Simulation summary

Calculations on Tl₆Se₂S in C2/m with r²SCAN+rVV10 yield a barycentre of the filled part of the S 3p band referenced to the valence band edge Ev of -2.66 eV.